Simulation summary

BiGa3In3 (#148) by r²SCAN -> density of states at the Fermi level with spin-orbit coupling 0.43 per eV per atom
AuCuLa2 (#11) by r²SCAN -> density of states at the Fermi level with spin-orbit coupling 0.65 per eV per atom
CrNp2S6 (#14) by r²SCAN -> density of states at the Fermi level with spin-orbit coupling 0.27 per eV per atom
Ti2AuZn3 (Fmmm) by r²SCAN -> density of states at the Fermi level with spin-orbit coupling 0.45 per eV per atom
Al6HfNi6 (#71) by r²SCAN -> density of states at the Fermi level with spin-orbit coupling 0.48 per eV per atom, cohesion energy calculated with SO coupling 4.82 eV per atom
Ag2Au6Zn3 (#12) by r²SCAN -> density of states at the Fermi level with spin-orbit coupling 0.25 per eV per atom
K7Pt4(CN)16·6H2O (P-1) by r2SCAN+rVV10 -> density of states at the Fermi level with spin-orbit coupling 0.017 per eV per atom, cohesion energy calculated with SO coupling 4.94 eV per atom
Sr6Rh2Sn (Immm) by r²SCAN -> density of states at the Fermi level with spin-orbit coupling 0.32 per eV per atom
kappa-phase Hf9SW4 by r²SCAN -> density of states at the Fermi level with spin-orbit coupling 0.75 per eV per atom, cohesion energy calculated with SO coupling 6.56 eV per atom
Ga2In7Sn2 (#12) by r²SCAN -> density of states at the Fermi level with spin-orbit coupling 0.41 per eV per atom
AlGa2Hf6 (#189) by r²SCAN -> density of states at the Fermi level with spin-orbit coupling 0.78 per eV per atom
Al2Ca5Sn5 (#12) by r²SCAN -> density of states at the Fermi level with spin-orbit coupling 0.18 per eV per atom
Ir3NiSb8 (#10) by r²SCAN -> density of states at the Fermi level with spin-orbit coupling 0.30 per eV per atom
RhTa3 (#123) by r²SCAN -> density of states at the Fermi level with spin-orbit coupling 0.75 per eV per atom, cohesion energy calculated with SO coupling 7.24 eV per atom
Ba2BiO5Sr (#36) by r²SCAN -> density of states at the Fermi level with spin-orbit coupling 0.09 per eV per atom
Ti6RhIr5 (C2/m) by r²SCAN -> density of states at the Fermi level with spin-orbit coupling 0.74 per eV per atom, cohesion energy calculated with SO coupling 6.34 eV per atom
RuS4Ta (#31) by r2SCAN+rVV10 -> density of states at the Fermi level with spin-orbit coupling 0.18 per eV per atom, cohesion energy calculated with SO coupling 5.32 eV per atom
HfRh2Zr6 (#12) by r²SCAN -> density of states at the Fermi level with spin-orbit coupling 0.89 per eV per atom, cohesion energy calculated with SO coupling 5.94 eV per atom
Mg3PtY3Zn2 (#189) by r²SCAN -> density of states at the Fermi level with spin-orbit coupling 1.03 per eV per atom, cohesion energy calculated with SO coupling 3.35 eV per atom
Mg2Pd2Pt4B (I4/mmm) by r²SCAN -> density of states at the Fermi level with spin-orbit coupling 0.38 per eV per atom
In3SbTe2 (P-3m1) by r2SCAN+rVV10 -> density of states at the Fermi level with spin-orbit coupling 0.25 per eV per atom
MgPt5Sc4 (#123) by r²SCAN -> density of states at the Fermi level with spin-orbit coupling 0.47 per eV per atom, cohesion energy calculated with SO coupling 5.55 eV per atom
Ba6In2Pt (#14) by r²SCAN -> density of states at the Fermi level with spin-orbit coupling 0.60 per eV per atom
RuTaTi2 (#123) by r²SCAN -> density of states at the Fermi level with spin-orbit coupling 0.88 per eV per atom, cohesion energy calculated with SO coupling 6.13 eV per atom
Ni2PdPt (P4/mmm) by r²SCAN -> density of states at the Fermi level with spin-orbit coupling 1.22 per eV per atom
As2Hf6Ru (#189) by r²SCAN -> density of states at the Fermi level with spin-orbit coupling 0.71 per eV per atom
CN3Sn4Zr8 (#164) by r²SCAN -> density of states at the Fermi level with spin-orbit coupling 0.38 per eV per atom
TiW2AlC2 (P63/mmc) by r²SCAN -> density of states at the Fermi level with spin-orbit coupling 0.48 per eV per atom, cohesion energy calculated with SO coupling 6.86 eV per atom
CrTa2Te6 (#12) by r2SCAN+rVV10 -> density of states at the Fermi level with spin-orbit coupling 0.34 per eV per atom
FeTa14W (#65) by r²SCAN -> density of states at the Fermi level with spin-orbit coupling 1.04 per eV per atom, cohesion energy calculated with SO coupling 7.33 eV per atom
CuI2SiY2 (#156) by r2SCAN+rVV10 -> density of states at the Fermi level with spin-orbit coupling 0.47 per eV per atom
AsPt4Sb3 (#187) by r²SCAN -> density of states at the Fermi level with spin-orbit coupling 0.49 per eV per atom